At the mBJ level, cubic RhAgCs2F6 in Fm-3m shows an electron band mass of 1.59 m0. According to DFT-r2SCAN, tetragonal indium(III) arsenate in I-4 has an electron band mass of 0.50 m0.